crystal & case & functional & remark & quadrupole coupling C_Q of ¹⁷O [MHz] \\
\hline
low-density a-InGaZnO$_4$ (ρ = 5.24 g/cm³) & O atom (bonded to 1 In, 1 Ga and 1 Zn; 3.20 Å from the defect) at an O vacancy (charge +2; the missing O was bonded to 1 In, 1 Ga and 1 Zn; nearest metals In at 2.5 Å, Zn at 2.7 Å, Ga at 2.8 Å, Zn at 3.0 Å and In at 3.1 Å) & LAK on r²SCAN geometries & such values missed their lab check; a learned potential made the glass & 4.98 \\